Calculated properties

GGA-PBEsol predicts that perovskite SrTiO3 with 1 Zr for Ti in 4 formula units ((111) film at +2% biaxial strain, space group P1, pseudocubic axes a ≤ b ≤ c) (remark: not checked against measurements; for one orientation of the dopants; the cell is polar, so this may be a frozen ferroelectric's response; omits the quantum motion that keeps real SrTiO3 non-polar; includes local shifts around the defects) has a P_ion (formal charges) of 17.7 μC/cm².
r²SCAN ΔSCF on r²SCAN+rVV10 geometries predicts that a Ti atom (bonded to 4 F, and to 2 O of the surface) of intact adsorbed TiF4 on a-SiO2 with OH coverage of 4.1 nm⁻² (coverage 0.69 per nm²) (remark: not checked against measurements; one small patch, and a learned potential made the glass; the surface is metastable, as it has a lower form; less sure, as electrons probably drifted into a level that the hole pulls down; less sure for a transition metal in a compound) has a titanium 2p3/2 core-electron binding energy shift (ΔCEBE) from Ti bonded to 4 F in gaseous TiF4 of -1.86 eV and a Ti 2p3/2 final-state shift (screening part only) vs. Ti bonded to 4 F in TiF4(g) of -1.38 eV.
scalar-relativistic Hartree-Fock gives an isolated neutral Ti–V atom pair (lowest electronic state found, spin-unrestricted) (remark: unlike r2SCAN's) a number of unpaired electrons (nα − nβ) at r = 1.8 Å of 1.
r²SCAN molecular dynamics gives the recoil ejection of Cl from the surface of Cl-modified Ru(0001) (1.3 Cl nm⁻² added to the bare surface) (kick along the outward normal to the Cl atom, which has 3 Cl-Ru bonds to the surface and is outermost, 0.76 nm² cell at 0 K) (remark: not checked against measurements) an estimated outward kinetic energy of the ejected Cl atom after a recoil of 4.048 eV of 0.11 eV and an estimated outward kinetic energy of the ejected Cl atom after a recoil of 5.756 eV of 1.83 eV.
PBEsol on HSE06 geometries predicts that the N-O pair (N_i–O_i) in Si (charge 0, spin 1/2, about Cs symmetry, nucleus: Si with 4 Si at 2.34 to 2.36 Å, 3.78 Å from the atom with the most spin, mean of 2 alike) (remark: this charge is never the stable one) has a Voronoi spin population of the atom of 0.030 electrons.
scalar-relativistic CCSD(T) predicts that an isolated neutral Al–Bi atom pair (lowest electronic state found, relative to the separate atoms) (remark: not checked against measurements) has an interaction potential at an internuclear distance of 0.5 Å of 1619.6 eV, an interaction potential at an internuclear distance of 0.6 Å of 920.0 eV, an interaction potential at an internuclear distance of 0.7 Å of 560.3 eV, an interaction potential at an internuclear distance of 0.8 Å of 348.9 eV and an interaction potential at an internuclear distance of 0.9 Å of 217.9 eV.
HSE06 on r²SCAN geometries gives an In atom (neighbours O at 2.11, 2.15, 2.17, 2.23 and 2.25 Å; H at 1.93 Å; nearest metal In at 3.09 Å; 1.93 Å from the defect) at an O vacancy holding one H (charge +1; as H on metal; the missing O was bonded to 2 In and 2 Ga; nearest metals Ga at 2.1 Å, In at 2.2 Å, In at 2.2 Å, Ga at 2.4 Å and In at 3.5 Å) in amorphous In-Ga-Zn oxide (In:Ga:Zn = 3:2:1) (remark: such values missed their lab check, which had only other elements; a learned potential made the glass) a ¹¹⁵In NQCC (C_Q) of 83 MHz and an electric field gradient asymmetry parameter of 0.85.
transition-state theory on r²SCAN+rVV10 gives tetrakis(dimethylamido)hafnium adsorbed on a full inhibitor layer of butanal (bound by butanal + H* → C4H9O*; 3.0 per nm²) on hydroxylated monoclinic ZrO2(-111), with 4.5 bridging OH per nm² (1.33 nm² cell) (remark: not checked against measurements; with estimated vibrations) an Arrhenius activation energy Ea,des for desorption of the intact molecule, T = 250 °C of 0.68 eV, a base-10 logarithm of the Arrhenius A factor for non-dissociative desorption in s⁻¹ at 250 °C of 19.1, a log10(k_des/s⁻¹) for molecular desorption at 150 °C of 10.9 and a log10(k_des/s⁻¹) for molecular desorption at 250 °C of 12.5.
transition-state theory on ωB97M-V//r²SCAN+rVV10 gives the reaction SiMe3(NMe2) → SiMe3* + NMe2* (opening one of the surface's Si-N bonds; SiMe3(NMe2) = (dimethylamino)trimethylsilane) on a-Si3N4 surface at coverages of 4.3 nm⁻² for F and 4.3 nm⁻² for NH (1.16 nm² cell, gas at 10 Pa) (remark: r2SCAN+rVV10 missed its lab check on sticking probabilities; its edge-sharing tetrahedra may be unusually reactive; one patch of a glass that a learned potential made; the saddle covers only part of the step; the slab has a lower form; with estimated vibrations) an Ea(from adsorbed state, 250 °C) in the Arrhenius rate law of 1.06 eV, a log10 of the rate constant from the adsorbed state in s⁻¹ at 250 °C of 0.4, a log10 of the reverse rate constant in s⁻¹ at 250 °C of 2.7 and a lg(rf / s⁻¹) per site, reverse reaction excluded, T = 250 °C of -6.5.
r²SCAN+rVV10//rev-vdW-DF2 predicts that *MoOF2 → *MoOF + *F over Mo(110) (remark: the same calculation in rev-vdW-DF2 missed its lab check) has a forward activation barrier from the adsorbed reactant of 0.48 eV.
HSE06 on r²SCAN+rVV10 geometries predicts that single-layer GaSe capped with an antiparallel ZrSe2 monolayer in the AbbA CbA arrangement (sites lettered from the bottom, anions in capitals, strained to a common lattice) (remark: not checked against measurements) has a theoretical bandgap of 1.1 eV.
r²SCAN gives an O atom (bonded to 1 In and 3 Zn; 3.96 Å from the defect) at an O vacancy holding two H (charge 0; as two H on metals; the missing O was bonded to 1 In and 3 Zn; nearest metals Zn at 2.0 Å, Zn at 2.1 Å, In at 2.4 Å, Zn at 2.6 Å and Zn at 2.6 Å) in amorphous In-Zn mixed oxide with a molar In-to-Zn ratio of 1:5 (remark: such values missed their lab check; a learned potential made the glass) a ¹⁷O QCC (C_Q) of 1.64 MHz and an electric field gradient asymmetry parameter of 0.53.